First-principles data

[DFT (PBEsol)] trigonal Co-In compound Co3In2 [P-3m1, trigonal]: elastic stiffness coefficient c13 = 86.26 GPa, elastic stiffness coefficient c33 = 166.7 GPa, elastic stiffness coefficient c44 = 54.11 GPa, maximum site-projected spin moment = 1.756 μB, Poisson's ratio from the Hill-averaged bulk and shear moduli = 0.380, isotropic aggregate V_P = 4.361 km s⁻¹
[r2SCAN meta-GGA] rhombohedral tungsten gallium carbide W2GaC [R3m, rhombohedral], lattice parameters set to Nb2GaC values: elastic stiffness coefficient c13 = 89.69 GPa, elastic stiffness coefficient c33 = 235.3 GPa, elastic stiffness coefficient c44 = 65.13 GPa, Poisson's ratio from the Hill-averaged bulk and shear moduli = 0.273, isotropic aggregate V_P = 4.150 km s⁻¹, transverse acoustic velocity v_T in polycrystalline form = 2.318 km s⁻¹
[vdW-DF-C09] tetragonal Ir-Cu-Al compound Ir2CuAl [P4/mmm, tetragonal]: elastic stiffness coefficient c13 = 209.8 GPa, elastic stiffness coefficient c33 = 360.1 GPa, elastic stiffness coefficient c44 = 164.9 GPa, Poisson's ratio from the Hill-averaged bulk and shear moduli = 0.309, isotropic aggregate V_P = 5.236 km s⁻¹, transverse acoustic velocity v_T in polycrystalline form = 2.751 km s⁻¹
[DFT (PBEsol)] MgCdTe2 [P-4m2]: elastic stiffness coefficient c13 = 33.61 GPa, elastic stiffness coefficient c33 = 48.23 GPa, elastic stiffness coefficient c44 = 17.79 GPa, Poisson's ratio from the Hill-averaged bulk and shear moduli = 0.352, isotropic aggregate V_P = 3.412 km s⁻¹, transverse acoustic velocity v_T in polycrystalline form = 1.632 km s⁻¹